DFT results

[TM] HfZr3NbS10 (P3m1): density of states within about 0.4 eV of the Fermi level = 0.218 states/eV per atom
[r²SCAN] MgPd2Cu (P4/mmm), V_Pd^{0} defect, 32 atoms/cell: density of states within about 0.4 eV of the Fermi level = 0.261 states/eV per atom
[GGA-PBEsol] SrLaNiO4 (I4mm): net magnetic moment = 0.03 μB/atom
[GGA-PBEsol] MgSc2Au4In (R-3m), (11-20) slab, d_slab = 11.7 Å: surface energy = 1.16 J/m2
[HSE] RbK2Bi (P-6m2): calculated band gap = 0.39 eV
[GGA-PBEsol] RbSiH3 (P21/m): formation energy = -0.16 eV/atom
[r²SCAN+D3(BJ)] Ag2HgGeS3Te (Cm): formation energy = -0.27 eV/atom
[r²SCAN] rock-salt tin selenide, P_Sn defect, sublattice concentration 1/16 (remark: doubtful): substitution energy = 1.84 eV
[HSE] Ta10Ga6N (P-31m), Al substituting for Ga, 1 in 12 (remark: doubtful: the average over energy may be far from the value at the Fermi level itself, and can even change the other way): density of states within about 0.4 eV of the Fermi level = 0.304 states/eV per atom
[r²SCAN] CuGa3P2Se2 (P-4m2): calculated widest gap near the Fermi level = 0.849 eV, calculated gap between filled and empty levels = 0.849 eV
[PET-OMat-S (machine-learned potential)] CaSnF6 (Fm-3m), (001) slab, d_slab = 8.4 Å: surface energy = 0.29 J/m2
[r²SCAN] NbNi2 (Fd-3m), Al_Ni defect, sublattice concentration 1/16: density of states within about 0.4 eV of the Fermi level = 1.302 states/eV per atom
[r²SCAN] BaTeI (Immm), (010) slab, d_slab = 13.0 Å: surface energy = 0.13 J/m2
[SevenNet-l3i5 (machine-learned potential)] L21 YAu2In, (110) slab, d_slab = 7.3 Å: surface energy = 0.65 J/m2
[r²SCAN] WS2O (Cmme): mean distance from S to its nearest neighbour = 2.230 Å
[r²SCAN+D3(BJ)] Ti9Zn3C2N (P-3m1): volume = 13.8 Å³/atom